| formula | space group | case | theory | remark | result |
|---|---|---|---|---|---|
| Ti2MoCo | P4/mmm | - | PBEsol+DMFT | - | largest screened d-shell local moment in the paramagnetic phase 0.195 Bohr magnetons; largest instantaneous d-shell moment m_inst 1.735 Bohr magnetons |
| AlB2-type VB2 | - | - | PBEsol+DMFT | - | largest screened d-shell local moment in the paramagnetic phase 0.145 Bohr magnetons; largest instantaneous d-shell moment m_inst 1.762 Bohr magnetons |
| HNiOCl(11-20) slab | P6_3mc | 5.0 Å thick film | PBEsol+DMFT | - | largest screened d-shell local moment in the paramagnetic phase 1.888 Bohr magnetons; largest instantaneous d-shell moment m_inst 1.918 Bohr magnetons |
| phenacite-type Ge3N4 | - | Ni-for-Ge substitution (Ni_Ge), doped with 8.33% nickel | PBEsol+DMFT | - | largest screened d-shell local moment in the paramagnetic phase 1.385 Bohr magnetons; largest instantaneous d-shell moment m_inst 1.757 Bohr magnetons |
| alpha-Sr2VO4 | I4/mmm | P substituting for O (next to 1 V), 1 in 20 | PBEsol+DMFT | - | largest screened d-shell local moment in the paramagnetic phase 0.669 Bohr magnetons; largest instantaneous d-shell moment m_inst 1.575 Bohr magnetons |
| NiLi2O3 | C2/m | - | PBEsol+DMFT | - | largest screened d-shell local moment in the paramagnetic phase 0.000 Bohr magnetons; largest instantaneous d-shell moment m_inst 1.181 Bohr magnetons |
| NiTi3 | P4/mmm | - | PBEsol+DMFT | - | largest screened d-shell local moment in the paramagnetic phase 0.180 Bohr magnetons; largest instantaneous d-shell moment m_inst 1.672 Bohr magnetons; quasiparticle mass enhancement factor m*/mb 1.240 |
| TiLiRb2Cl6(10-10) slab | P-3m1 | 12.1 Å thick film | PBEsol+DMFT | - | largest screened d-shell local moment in the paramagnetic phase 0.992 Bohr magnetons; largest instantaneous d-shell moment m_inst 1.389 Bohr magnetons |
| D03 Mn3Si | - | - | PBEsol+DMFT | doubtful: the result may owe much to the strain of another method's geometry | largest screened d-shell local moment in the paramagnetic phase 2.236 Bohr magnetons; largest instantaneous d-shell moment m_inst 2.706 Bohr magnetons |
| Al5Mn | P-62m | neutral O at an interstitial site (O_i), 36-atom supercell | PBEsol+DMFT | - | largest screened d-shell local moment in the paramagnetic phase 1.136 Bohr magnetons; largest instantaneous d-shell moment m_inst 2.341 Bohr magnetons |
| L10 AlMn | - | - | PBEsol+DMFT | - | largest screened d-shell local moment in the paramagnetic phase 2.463 Bohr magnetons; largest instantaneous d-shell moment m_inst 2.898 Bohr magnetons |
| GaMnLa3Se7 | P6_3 | neutral Ga-on-La antisite defect (Ga_La), 24-atom supercell | PBEsol+DMFT | not the ground state | largest screened d-shell local moment in the paramagnetic phase 4.397 Bohr magnetons; largest instantaneous d-shell moment m_inst 4.470 Bohr magnetons |
| Ag3Co5 | P2/m | - | PBEsol+DMFT | - | largest screened d-shell local moment in the paramagnetic phase 1.338 Bohr magnetons; largest instantaneous d-shell moment m_inst 1.766 Bohr magnetons |
| BaLaFeO4 | I4mm | - | PBEsol+DMFT | - | largest screened d-shell local moment in the paramagnetic phase 4.631 Bohr magnetons; largest instantaneous d-shell moment m_inst 4.664 Bohr magnetons |
| chalcopyrite ZnGeAs2 | I-42d | Ni-for-Zn substitution (Ni_Zn), substitution level 1/8 | PBEsol+DMFT | - | largest screened d-shell local moment in the paramagnetic phase 0.019 Bohr magnetons; largest instantaneous d-shell moment m_inst 0.590 Bohr magnetons |
| Cu4Ni5 | I4/mmm | neutral vacant Cu site (Va_Cu), 27-atom supercell | PBEsol+DMFT | - | largest screened d-shell local moment in the paramagnetic phase 0.391 Bohr magnetons; largest instantaneous d-shell moment m_inst 1.029 Bohr magnetons |
| VHfO4(001) slab | P2_1/c | 4.9 Å thick film | PBEsol+DMFT | - | largest screened d-shell local moment in the paramagnetic phase 0.963 Bohr magnetons; largest instantaneous d-shell moment m_inst 1.582 Bohr magnetons |
| Co4Zn4Pt | Cm | - | PBEsol+DMFT | - | largest screened d-shell local moment in the paramagnetic phase 0.811 Bohr magnetons; largest instantaneous d-shell moment m_inst 1.553 Bohr magnetons; quasiparticle mass enhancement factor m*/mb 2.415 |
| D019 Co3Pt | P63/mmc | (0001) surface, 8.2 Å film | PBEsol+DMFT | - | largest screened d-shell local moment in the paramagnetic phase 1.409 Bohr magnetons; largest instantaneous d-shell moment m_inst 1.842 Bohr magnetons; quasiparticle mass enhancement factor m*/mb 3.303 |
| Fe2Te | P-3m1 | sheet, 1-layer | PBEsol+DMFT | - | largest screened d-shell local moment in the paramagnetic phase 2.088 Bohr magnetons; largest instantaneous d-shell moment m_inst 2.474 Bohr magnetons |
| Fe4CaSr3O12 | P4/mmm | neutral vacant O site (Va_O) (site 2 of 3), 40-atom supercell | PBEsol+DMFT | - | largest screened d-shell local moment in the paramagnetic phase 4.176 Bohr magnetons; largest instantaneous d-shell moment m_inst 4.272 Bohr magnetons |
| Al4NiSc2Si2 | - | (001) film, thickness t ≈ 9 Å (ordered-cell indices), Lu substitution at the outermost Sc sites | PBEsol+DMFT | - | largest screened d-shell local moment in the paramagnetic phase 0.012 Bohr magnetons; largest instantaneous d-shell moment m_inst 0.936 Bohr magnetons; quasiparticle mass enhancement factor m*/mb 1.010 |
| VTi3Hf2N6 | Pm | - | PBEsol+DMFT | - | largest screened d-shell local moment in the paramagnetic phase 2.097 Bohr magnetons; largest instantaneous d-shell moment m_inst 2.513 Bohr magnetons |
| Mn4MgO8 | C2 | N-for-O substitution (N_O) (site 4 of 4), substitution level 1/16 | PBEsol+DMFT | - | largest screened d-shell local moment in the paramagnetic phase 3.849 Bohr magnetons; largest instantaneous d-shell moment m_inst 3.938 Bohr magnetons |
| GaPtV | Cmcm | neutral Pt-on-Ga antisite defect (Pt_Ga), 24-atom supercell | PBEsol+DMFT | - | largest screened d-shell local moment in the paramagnetic phase 1.489 Bohr magnetons; largest instantaneous d-shell moment m_inst 2.343 Bohr magnetons |
| Cs2PdI2Br4 | I4/mmm | neutral iodine-on-palladium antisite defect, supercell size: 36 atoms | PBEsol+DMFT | - | largest screened d-shell local moment in the paramagnetic phase 0.186 Bohr magnetons; largest instantaneous d-shell moment m_inst 0.907 Bohr magnetons |
| Cr3N2 | - | (0001) film, thickness ≈ 7 Å, C substituted for the outermost N | PBEsol+DMFT | - | largest screened d-shell local moment in the paramagnetic phase 0.554 Bohr magnetons; largest instantaneous d-shell moment m_inst 2.036 Bohr magnetons; quasiparticle mass enhancement factor m*/mb 1.548 |
| IrFeTa6 | Pm-3 | - | PBEsol+DMFT | - | largest screened d-shell local moment in the paramagnetic phase 0.301 Bohr magnetons; largest instantaneous d-shell moment m_inst 1.917 Bohr magnetons; quasiparticle mass enhancement factor m*/mb 1.129 |
| WMoNb2S6Se2 | P1 | - | PBEsol+DMFT | - | largest screened d-shell local moment in the paramagnetic phase 0.131 Bohr magnetons; largest instantaneous d-shell moment m_inst 1.749 Bohr magnetons; quasiparticle mass enhancement factor m*/mb 1.086 |
| ScFe4Ga4Al4 | I4/mmm | neutral Fe-on-Ga antisite, 26-atom cell | PBEsol+DMFT | - | largest screened d-shell local moment in the paramagnetic phase 2.151 Bohr magnetons; largest instantaneous d-shell moment m_inst 2.515 Bohr magnetons |
| MoSi2-type Au2Al | I4/mmm | Mo substituting for Al, 1 in 9 | PBEsol+DMFT | - | largest screened d-shell local moment in the paramagnetic phase 0.842 Bohr magnetons; largest instantaneous d-shell moment m_inst 1.994 Bohr magnetons |
| YMoO3 | Pnma | - | PBEsol+DMFT | not the ground state | largest screened d-shell local moment in the paramagnetic phase 2.644 Bohr magnetons; largest instantaneous d-shell moment m_inst 2.843 Bohr magnetons |